* trigonal Al3PSb2 [No. 156]: DFT-LDA formation energy per atom -0.27 eV per atom
* Zr3Zn2In [P4/mmm]: MACE-MPA-0 (machine-learned potential) formation energy per atom -0.28 eV per atom
* AgIn3As2S2 [P-4m2]: GGA-PBEsol formation energy per atom -0.30 eV per atom
* orthorhombic V2WTaS8 [No. 25]: r²SCAN (remark: doubtful: it includes the strain energy of another functional's geometry) formation energy per atom -1.05 eV per atom
* monoclinic SnPb5Te6 [No. 12]: DFT-LDA (remark: doubtful: it includes the strain energy of another functional's geometry) formation energy per atom -0.33 eV per atom
* monoclinic BaSbAs [No. 11]: r²SCAN formation energy per atom -0.95 eV per atom
* hexagonal Mo2TaC3 [No. 187]: AM05 (remark: doubtful: it includes the strain energy of another functional's geometry) formation energy per atom -0.21 eV per atom
* rhombohedral V2TaC2 [No. 166]: PET-OMAD-S (machine-learned potential) formation energy per atom -0.58 eV per atom
* tetragonal Zn2Au4Y3La3 [No. 139]: r2SCAN+SOC formation energy per atom -0.71 eV per atom
* tetragonal SnCuHf2 [No. 123]: SevenNet-l3i5 (machine-learned potential) formation energy per atom -0.20 eV per atom
* orthorhombic LiNaK2SSe [No. 25]: GGA-PBEsol formation energy per atom -1.14 eV per atom
* monoclinic ordered Ta0.75Nb0.25Al [No. 6]: HSE formation energy per atom -0.28 eV per atom
* HfZr3Ni2 [P4mm]: mBEEF formation energy per atom -0.29 eV per atom
* orthorhombic PdV2 [No. 69]: r²SCAN formation energy per atom -0.16 eV per atom
* tetragonal InPb2O3F [No. 129]: optB86b-vdW (remark: doubtful: it includes the strain energy of another functional's geometry) formation energy per atom -1.62 eV per atom
* orthorhombic FeMn2Si [No. 47]: GGA-PBEsol (remark: doubtful) formation energy per atom -0.35 eV per atom
* tetragonal RhPt5 [No. 123]: MS1 formation energy per atom -0.02 eV per atom
* rhombohedral ordered Cs1.5Na1.5As [No. 166]: r2SCAN+SOC formation energy per atom -0.46 eV per atom
* trigonal Sn3S4Te2 [No. 156]: rVV10 formation energy per atom -0.29 eV per atom
* tetragonal Y2Ag [No. 123]: DFT-LDA formation energy per atom -0.23 eV per atom
* orthorhombic AgPSnS4 [No. 74]: r²SCAN formation energy per atom -0.19 eV per atom
* rhombohedral Hf3BN [No. 160]: HSE (remark: doubtful: it includes the strain energy of another functional's geometry) formation energy per atom -0.93 eV per atom
* Ti3TeSe5 [P31m]: HSE06+D3(BJ) formation energy per atom -1.20 eV per atom
* trigonal Zn2Ag2MgSr [No. 164]: optB88-vdW formation energy per atom -0.29 eV per atom
* tetragonal Pd2Co5Mn [No. 139]: MACE-MPA-0 (machine-learned potential) formation energy per atom 0.06 eV per atom
* rhombohedral Zn4MgS4Te [No. 160]: r2SCAN+rVV10 formation energy per atom -1.01 eV per atom
* monoclinic Mg3PCl3 [No. 6]: r²SCAN formation energy per atom -1.56 eV per atom
* monoclinic InB3Sb2As2 [No. 8]: r²SCAN formation energy per atom 0.33 eV per atom
* RbCu2VS4 [Ama2]: optPBE-vdW formation energy per atom -0.97 eV per atom
* tetragonal Ru3WMo4 [No. 123]: mBEEF formation energy per atom 0.22 eV per atom
* orthorhombic Sn4SSeTe2 [No. 25]: GGA-PBEsol formation energy per atom -0.35 eV per atom
* Ti3S3Se2Te [P3m1]: SevenNet-l3i5 (machine-learned potential) (remark: doubtful: it includes the strain energy of another functional's geometry) formation energy per atom -1.14 eV per atom